At the DFT-r2SCAN level, CePd2As2 in I4/mmm, No. 139 shows a g(E<sub>F</sub>) of 0.31 per eV per atom.

At the DFT-r2SCAN level, Ti2Nb6Rh in C2/m shows a g(E<sub>F</sub>) of 1.17 per eV per atom.

At the DFT-r2SCAN level, Sc4Ni5Al in P4/mmm shows a g(E<sub>F</sub>) of 0.58 per eV per atom.

According to r2SCAN+rVV10, HgMnSe<sub>2</sub> in R-3m, rhombohedral has a g(E<sub>F</sub>) of 0.16 per eV per atom.

At the DFT-r2SCAN level, BaSn<sub>2</sub> in P-3m1, trigonal shows a g(E<sub>F</sub>) of 0.035 per eV per atom.

At the r2SCAN+rVV10 level, Sr<sub>3</sub>Rh<sub>4</sub>Bi<sub>4</sub> in I-43m, cubic shows a g(E<sub>F</sub>) of 0.42 per eV per atom.

At the DFT-r2SCAN level, Sc8RhPt2 in C2/m shows a g(E<sub>F</sub>) of 0.82 per eV per atom.

At the DFT-r2SCAN level, V<sub>2</sub>Mo<sub>2</sub>Al in C2/m, monoclinic shows a g(E<sub>F</sub>) of 0.58 per eV per atom.